Sc<sub>2</sub>Co intermetallic [#140] by GGA-PBEsol → average DOS within approximately ±0.2 eV of the Fermi level 1.239 states/eV per atom
FrRbAg2Te2 [P-3m1] by AM05 → electron band mass 0.06 mₑ